r2SCAN gives an O atom (bonded to 1 Ga and 2 Zn; 3.61 Å from the defect) at an O vacancy holding one H (charge +1; as H on metal; the missing O was bonded to 1 In and 2 Ga; nearest metals In at 2.0 Å, Ga at 2.7 Å, Ga at 2.9 Å, Zn at 3.2 Å and Zn at 3.3 Å) in amorphous InGaZnO4 of low density (4.75 g/cm³) (remark: such values missed their lab check; a learned potential made the glass; includes a lasting rearrangement of the glass) a quadrupole coupling C_Q of ¹⁷O of 5.31 MHz and a field-gradient asymmetry η of 0.18. LAK on r2SCAN geometries gives an O atom (bonded to 2 In and 2 Zn at 1.94 to 2.26 Å) (the lower in coupling of 2 such) in amorphous mixed oxide of indium, gallium and zinc in the atomic proportions 2:1:2 (non-defective cell, melt-quench realization 1) (remark: such values missed their lab check; a learned potential made the glass; the sign means little, as η is near 1) a quadrupole coupling C_Q of ¹⁷O of -1.89 MHz. LAK on r2SCAN geometries gives an O atom (bonded to 2 Ga and 2 Zn; 3.07 Å from the defect) at interstitial H (charge -1; as H on metal; nearest metals Zn at 1.7 Å, Zn at 1.7 Å, In at 3.0 Å, In at 3.2 Å and Ga at 3.3 Å) in amorphous mixed oxide of indium, gallium and zinc in the atomic proportions 3:1:2 (remark: such values missed their lab check; a learned potential made the glass; the structure isn't a minimum in HSE06; usually not the lowest form at this charge; includes a lasting rearrangement of the glass; the sign means little, as η is near 1) a quadrupole coupling C_Q of ¹⁷O of -2.08 MHz. r2SCAN gives an O atom (bonded to 1 In and 3 Zn; 2.58 Å from the defect) at interstitial H (charge -1; as a hydroxyl; nearest metals Zn at 2.4 Å, In at 2.6 Å, In at 2.8 Å, In at 2.9 Å and In at 3.1 Å) in amorphous mixed oxide of indium, gallium and zinc in the atomic proportions 5:1:6 (remark: such values missed their lab check; a learned potential made the glass; metals trap two of the electrons, and in HSE06 such forms are almost never as stable as charge +1; includes a lasting rearrangement of the glass) a quadrupole coupling C_Q of ¹⁷O of 2.82 MHz and a field-gradient asymmetry η of 0.12.